Formula	Symmetry	Theory	Volume [Å³ per atom]
Sm3TaO7	Cmcm	PBE0	14
tetragonal Al2La2SrBa2O9	#139	r²SCAN	14
trigonal TlMoYB3	#164	r²SCAN	14
Gd17Bi7O36	P3m1	r²SCAN	15
orthorhombic NaTa11B4Bi2	#59	r²SCAN	17
rhombohedral Au21Ag2Ba4Cs2	#166	r²SCAN+rVV10	24
PdAsTe	P213	r²SCAN	22
rhombohedral La2BaO4	#160	HSE	20
rhombohedral PbInHf3B2N	#160	r²SCAN	16
CaTi2Nb4N10	Cm	r²SCAN	12
TiPt5Ge	P4/mmm	r²SCAN	16
tetragonal NbMnO5	#85	r²SCAN+rVV10	12